Computed values

Within PBEsol, Hf2RhTi3 (R-3m) is found to have a N(E) within ~0.4 eV of EF of 1.211 states/eV per atom.
SbSn (Pmna) (2/2 superlattice) was studied in PBEsol, where its N(E) within ~0.4 eV of EF equals 0.475 states/eV per atom.
211 MAX phase AlCV2 was studied in BEEF-vdW, where its N(E) within ~0.4 eV of EF equals 0.581 states/eV per atom.
Within MN15-L, AlPtW (P4/nmm) is found to have a N(E) within ~0.4 eV of EF of 0.421 states/eV per atom.